According to r2SCAN+rVV10, P63/mmc Er(10-10) on I41/amd HfSiO4(101) has a shortest nearest-neighbor distance across the interface of 2.22 Å and a dipole potential step across the interface of 1.23 eV.
At the r2SCAN+rVV10 with HSE06 band edges level, a P21/m ZrSe3(001)/P42/nmc ZrO2(001) heterostructure shows a VBO (ZrSe3 relative to ZrO2) of 2.83 eV and a CBO (ZrSe3 relative to ZrO2) of -1.92 eV.
At the r2SCAN+rVV10 level, Cmcm NiB(110) on a P6322 CaTa4O11(10-12) substrate shows a shortest nearest-neighbor distance across the interface of 1.43 Å.
According to r2SCAN+rVV10 with HSE06 band edges, a Fm-3m VN(100)/Fm-3m Na2Se(111) stack (remark: this method failed a lab check: a barrier's change between two metals on one substrate) has a Schottky barrier to the conduction band of 1.36 eV and a Schottky barrier to the valence band of 1.59 eV.